Calculated properties

| Formula | Space group | System | Method | Remark | Result |
|---|---|---|---|---|---|
| β-Ga2O3 | C2/m | Hg on Ga's site, on the Ga site with 6 O neighbours at a mean 2.00 Å, net spin 2 μB at charge +1 and 1 μB at charge 0 | DD-r2SCAN | such barriers missed their lab check, and real ones can be far lower | Marcus capture barrier (electron capture at charge +1) 2.45 eV |
| hexagonal gallium nitride | - | Ru_{Ga}, net spin moment: 0 μB for charge +1, 1 μB for charge 0 | HISS | such barriers missed their lab check, and real ones can be far lower | Marcus capture barrier (electron capture at charge +1) 0.18 eV; classical capture barrier from the configuration-coordinate curves (hole capture at charge 0) 1.32 eV; Marcus capture barrier (hole capture at charge 0) 1.13 eV |
| baddeleyite-type hafnia | - | W_{Hf}, net spin moment: 2 μB for charge 0, 3 μB for charge -1 | HSE | the host also self-traps holes; from an extrapolated curve; such barriers missed their lab check, and real ones can be far lower | Marcus capture barrier (hole capture at charge -1) 2.23 eV |
| baddeleyite (zirconium dioxide) | - | W_{Zr}, net spin moment: 1 μB for charge +1, 2 μB for charge 0 | r²SCAN | such barriers missed their lab check, and real ones can be far lower | Marcus capture barrier (electron capture at charge +1) 0.05 eV |
| alpha-quartz SiO2 | P3221 | Mg on Si's site next to Sn on Si's site, net spin 1 μB at charge +1 and 0 μB at charge 0 | DD-r2SCAN | it has rearranged away from the named sites; the same atoms are lower as another defect; such barriers missed their lab check, and real ones can be far lower | Marcus capture barrier (hole capture at charge 0) 0.16 eV |
| zinc-blende SiGe | #216 | Mn_{i}, chemically ordered alloy, total spin moment of 4 μ_B in the +1 charge state and 3 μ_B in the 0 charge state | r²SCAN | the spin is unsure; the carrier changes its orbital on the way; such barriers missed their lab check, and real ones can be far lower | Marcus capture barrier (electron capture at charge +1) 0.11 eV; Marcus capture barrier (hole capture at charge 0) 0.51 eV |
| β-silicon nitride | - | C_{i}, net spin moment: 1 μB for charge -1, 0 μB for charge -2, metastable defect configuration for charge -1 | HISS | other motions may carry the capture; such barriers missed their lab check, and real ones can be far lower | Marcus capture barrier (electron capture at charge -1) 0.43 eV |
| bixbyite In2O3 | Ia-3 | Bi on In's site, on the In site with 6 O neighbours at a mean 2.19 Å, net spin 0 μB at charge +2 and 1 μB at charge +1, in a metastable form at charge +2 | HSE | the host also self-traps holes; from an extrapolated curve; such barriers missed their lab check, and real ones can be far lower | Marcus capture barrier (hole capture at charge +1) 0.16 eV |
| diamond cubic silicon | #227 | C_{Si}–Cu_{i} complex, net spin moment: 0 μB for charge +1, 1 μB for charge 0 | DD-r2SCAN | one charge is never the lowest (negative U); the pair isn't bound at some charges; such barriers missed their lab check, and real ones can be far lower | Marcus capture barrier (electron capture at charge +1) 0.31 eV |
| 4H-silicon carbide | - | Rh_{i}, net spin moment: 2 μB for charge +1, 1 μB for charge 0, metastable defect configuration for charge 0 | DD-r2SCAN | the spin is unsure; the carrier changes its orbital on the way; one vibration describes it poorly; such barriers missed their lab check, and real ones can be far lower | Marcus capture barrier (electron capture at charge +1) 0.17 eV |
| wurtzite AlN | P63mc | Ca on Al's site, net spin 1 μB at charge 0 and 0 μB at charge -1 | HISS | such barriers missed their lab check, and real ones can be far lower | Marcus capture barrier (hole capture at charge -1) 0.08 eV |
| HZO | #7 | Co_{Hf}, net spin moment: 4 μB for charge -1, 3 μB for charge -2 | HSE | a real capture probably passes through an excited state; such barriers missed their lab check, and real ones can be far lower | Marcus capture barrier (electron capture at charge -1) 1.52 eV |
| InGaZnO4 | P2/m | Os on Ga's site, with its cations ordered, net spin 2 μB at charge +3 and 1 μB at charge +2 | DD-r2SCAN | the carrier changes its orbital on the way; such barriers missed their lab check, and real ones can be far lower | Marcus capture barrier (electron capture at charge +3) 0.58 eV; classical capture barrier from the configuration-coordinate curves (hole capture at charge +2) 0.10 eV; Marcus capture barrier (hole capture at charge +2) 0.09 eV |
| zinc-blende indium phosphide | - | Ir_{In}, net spin moment: 1 μB for charge +1, 2 μB for charge 0 | r²SCAN | the spin is unsure; such barriers missed their lab check, and real ones can be far lower | Marcus capture barrier (electron capture at charge +1) 0.17 eV; Marcus capture barrier (hole capture at charge 0) 0.31 eV |
| α-Al2O3 | R-3c | Pd on Al's site, net spin 1 μB at charge 0 and 2 μB at charge -1 | DD-r2SCAN | such barriers missed their lab check, and real ones can be far lower | Marcus capture barrier (hole capture at charge -1) 1.17 eV |
| hexagonal lanthana | - | V_{O}, O site surrounded by 4 La atoms averaging 2.39 Å away, m_tot(q = +2) = 0 μB, m_tot(q = +1) = 1 μB, q = +1 not in its ground-state configuration | HISS | the host also self-traps holes; such barriers missed their lab check, and real ones can be far lower | Marcus capture barrier (hole capture at charge +1) 2.12 eV |